Calculated properties

With PBE+U, we obtain for hexagonal Cr3MgO8Zn (P6_3mc) a maximum local spin moment of 2.260 μ_B.
With HSE06@PBE, we obtain for tetragonal tungstia (P4/nmm) (+3% uniaxial strain parallel to [110]) a computed direct band gap of 2.143 eV. When unstrained WO3 (P21/c) is measured, the smallest direct gap is 3.5 eV (direct optical gap, photoelectrochemical).
With GGA-PBEsol, we obtain for an isolated sheet of GeTe (germanium(II) telluride) a reciprocal of the direction-averaged inverse hole effective mass of 0.070 mₑ and a mean in-plane stiffness (2D Young's modulus) of 51.44 N/m.
Calculations on an isolated sheet of MoS2 (moly disulfide) (biaxial in-plane strain ε = +1.6%) with revPBE yield a VBM depth below vacuum of 5.78 eV.
Calculations on tetragonal AlAs2Ga (P-4m2) ((001) plane strained biaxially by +1.6%) with GGA-PBE yield a computed direct band gap of 0.614 eV.
Calculations on cubic CuNi2Sn (F-43m) (at 8 GPa) with GGA-PBE yield a unit-cell edge length a of 5.908 angstrom, a crystallographic density Dx of 9.653 g/cc, a mean distance to the closest neighbouring atom of 2.558 angstrom, a shortest Ni–X distance (X in the first shell) of 2.558 angstrom, a largest Ni–ligand distance in the first coordination shell of 2.558 angstrom and a volumetric strain of -4.766 %.
With PET-OMat-S (machine-learned potential), we obtain for wurtzite indium monobismuthide (using the InSb cell parameters) (remark: without LO-TO splitting) an ω_max(Γ) of 156 1/cm.
With PET-OMAD-S (machine-learned potential), we obtain for tetragonal CaLaSn6 (P4/mmm) a stiffness matrix element C44 of 26.49 GPa.
With GGA-PBEsol, we obtain for tetragonal F4KNaNi (I4mm) (+2.4% biaxial strain in (001), no Poisson relaxation) a magnetization M of 0.29 μB per atom.
Calculations on cubic AgIn (Pm-3m) (using the AgCd cell parameters) with r²SCAN yield a mean distance to the closest neighbouring atom of 2.899 angstrom and an average In-site bond length (8 nearest neighbors) of 2.899 angstrom.
Calculations on Ag2GeO2 (C2/c) with GGA-PBEsol yield a unit-cell edge length a of 8.026 angstrom, a length of lattice vector b of 8.544 angstrom, a unit-cell parameter c of 5.529 angstrom, a crystallographic density Dx of 7.079 g/cc, a mean distance to the closest neighbouring atom of 1.997 angstrom and a conventional unit cell angle β of 127.6 deg.
With GGA-PBE, we obtain for wurtzite aluminium nitride (+1% biaxial strain in (10-10), no Poisson relaxation) a static k value of 8.9. In the lab, unstrained AlN (P63mc) shows a static permittivity of 8.8 (298 K).
With WC+SOC, we obtain for an isolated sheet of SSeZr (biaxial in-plane strain ε = +0.8%) a reciprocal of the direction-averaged inverse hole effective mass of 0.184 mₑ.
Calculations on tetragonal ZrTiO4 (zirconium titanate) (I-4m2) ((001) plane strained biaxially by +1%) with rigid-ion Morse (force field) yield an average volume per atom of 13.1 Å3/atom.
Calculations on TaNbN2 (P-6) (-2.4% biaxial strain in the (0001) plane) with GGA-PBE yield a DOS near EF (about ±0.4 eV) of 0.139 states/eV per atom and a direction-averaged in-plane stress σip (positive for tension) of -15.73 GPa.
Calculations on hexagonal Nb4P5Ta (P-6m2) (+2% biaxial strain in (0001), no Poisson relaxation) with GGA-PBEsol yield a mean distance to the closest neighbouring atom of 2.551 angstrom, a shortest Nb–X distance (X in the first shell) of 2.550 angstrom and a largest Nb–ligand distance in the first coordination shell of 2.553 angstrom.